Q: What does HSE06 on r2SCAN geometries give for 4H-SiC (P63mc) with a substitutional As concentration of 1.0×10²¹/cm³ (2.08% of C lattice sites) (neutral dopant in a periodic supercell, hexagonal site with 4 Si neighbors, undoped r2SCAN lattice parameters, 3m site symmetry, without SOC) (remark: not checked against measurements; another form is close in energy, and other methods may prefer it)?
A: The ratio of free-electron concentration to dopant concentration is 1.

Q: What does LAK on r2SCAN geometries give for an O atom (neighbours Ga at 1.85 Å (which has 3 O), Ga at 1.87 Å (5 O), Zn at 1.90 Å (4 O); 2.91 Å from the defect) at interstitial H (charge -1; as H on metal; nearest metals Ga at 1.5 Å, In at 3.0 Å, Ga at 3.2 Å, Ga at 3.4 Å and Ga at 3.5 Å) in low-density non-crystalline InGaZnO4 (mass density 4.75 g/cm³) (remark: such values missed their lab check; a learned potential made the glass; usually not the lowest form at this charge)?
A: The ¹⁷O quadrupolar coupling constant C_Q is 5.77 MHz and the EFG asymmetry parameter η is 0.22.

Task: estimate the r2SCAN+rVV10 result for Be-doped tetragonal (P42/nmc) ZrO2 with Be on 3.12% of cation sites and compensating vacancies on 1.56% of O sites (εxx = εyy = +2% referred to the polar phase's (111) plane, this phase's own lowest-energy orientation, one SQS realization, Zr31BeO63) (remark: the tetragonal cell is distorted, and is tetragonal only on average).
Answer: cell volume per cation 34.11 Å³ and in-plane film stress, averaged over the two in-plane directions (tensile > 0) 3.0 GPa

Q: What does ωB97M-V/SMD//B3LYP-D4 with 12 explicit outer waters give for the dissociation of aqueous [Al(C6H5O7)(H2O)3] into H⁺ and [Al(C6H5O7)(OH)(H2O)2]⁻ (ligand, in any protonation state: citrate) (remark: this method missed its lab check; the method's mean absolute error on like measurements is 1.6 log units)?
A: The acid dissociation exponent at 25 °C is 5.4 and the ΔrG° at 25 °C is 31.1 kJ/mol.

Task: estimate the r2SCAN result for chlorine atom replacing nickel at the Σ3 [1-10](111) symmetric tilt grain boundary in NiAl of CsCl type (X_Ni substitutional at the GB, distance to GB plane 0.6 Å, one X atom per 0.57 nm²) (remark: not checked against measurements).
Answer: segregation energy relative to a substitutional site in bulk NiAl (negative = favorable segregation) -1.70 eV

Q: What does ωB97M-V/SMD//B3LYP-D4 give for the aqueous cleavage of the Si-O bond of Si(OH)3-OZr(OH)3 (a cluster model of a silicate of Zr) by HF (3 further explicit waters, etchant at 1 mol/L, associative path) (remark: this method missed its lab check; the change with temperature is unreliable; the metal has fewer neighbors than in many solids, so may react far more easily than its film; the metal may hold too few waters; forms with a further bridge, which can be much lower, were left out)?
A: The ΔG‡(80 °C, largest rise from reactants or any earlier minimum) is 66.2 kJ/mol and the per-bond log10 TST rate (rate in s⁻¹) for 1 M etchant at T = 80 °C is 3.1.

Q: What does ωB97X-D3(BJ) give for gaseous Ta(NtBu)(OH)2⁺ (singlet, cation of: (tert-butylimido)dihydroxotantalum)?
A: The net atomic charge of tantalum in the Hirshfeld scheme is 1.14 e, the sum of Hirshfeld atomic charges over the N-t-Bu ligand is -0.03 e and the net Hirshfeld charge per coordinated OH group is -0.06 e.

Task: estimate the HSE06//r2SCAN+rVV10 result for the removal of one surface atom as GeH2(g) on Si0.5Ge0.5(100)-(2×1), each dimer atom carrying one H, after 3.3 HF per nm² have adsorbed (in-plane supercell area: 1.23 nm2) (remark: not checked against measurements; a rebuilt layer, which a real surface needn't reach; an upper bound; one random arrangement of the alloy).
Answer: lowest-energy removal cost among the sites examined, any ligands taken off the surface 2.72 eV

Task: estimate the one-shot HSE06 on r2SCAN+rVV10 orbitals and geometries result for a free-standing (110) film of 5 cation layers cut from polar orthorhombic (Pmn21) HfO2 (indexed on a 3.4 × 5.1 × 3.8 Å cell, with 4 H2O taken up on each face per 47 Å² cell) (remark: this method missed its lab check; sensitive to the arrangement of H; the k-mesh can miss a band edge).
Answer: ionization energy (IE) from the bulk VBM to the mean vacuum level of the two faces 6.59 eV

Q: What does r2SCAN give for complex of one Ta atom on an Si site and one Si vacancy in tantalum disilicide (P6222, no. 180) (remark: this method missed its lab check on diffusion in compounds)?
A: The effective defect formation energy in the stoichiometric compound at 300 °C is 3.95 eV.

Q: What does DD-r2SCAN give for Ta at an interstitial site in β-silicon nitride (P63/m, no. 176) (lowest-energy configuration for each charge state) (remark: not checked against measurements)?
A: The relaxation volume of the defect with charge 0 is 3.9 Å³.

Q: What does B2GP-PLYP-D3(BJ)//ωB97X-D3(BJ) give for gaseous BH(OMe) (name: hydrido(methoxo)boron) (remark: not checked against measurements)?
A: The vertical ionization energy is 7.92 eV, the adiabatic ionization potential is 6.27 eV, the EA_ad is -0.02 eV and the vertical detachment energy (VDE) of the anion is 0.25 eV.

Task: estimate the HSE06 result for Zn on Si's site in 3C-SiC (F-43m) (remark: a charge may not be stable).
Answer: max. stable charge state q 1 e and lowest stable net charge -2 e

Task: estimate the DD-r2SCAN result for a vacancy of Ga in β-Ga2O3 (C2/m) (on the Ga site with 4 O neighbours at a mean 1.84 Å, net spin 2 μB at charge -1 and 1 μB at charge -2, in a metastable form at charge -1) (remark: one charge is never the lowest (negative U); the host also self-traps holes; from an extrapolated curve; such barriers missed their lab check, and real ones can be far lower).
Answer: height of the crossing point above the initial-state minimum in the configuration coordinate diagram, hole capture at q = -2 0.22 eV

Task: estimate the ωB97M(2)//PBE0-D3(BJ) result for the gas-phase reaction BiH2(SMe) → BiH + MeSH (remark: not checked against measurements; the products need a change of spin).
Answer: enthalpy of activation at 298 K (one step) 119.2 kJ/mol

Q: What does a collision-limit estimate on PBE0-D3(BJ) give for the gas-phase reaction SiMe3I → SiMe2I + Me (remark: not checked against measurements)?
A: The upper limit of log10 k∞ (k∞ in s⁻¹) at 200 °C is -21.3, the upper limit of log10 k∞ (k∞ in s⁻¹) at 300 °C is -14.3 and the upper limit of log10 k∞ (k∞ in s⁻¹) at 400 °C is -9.4.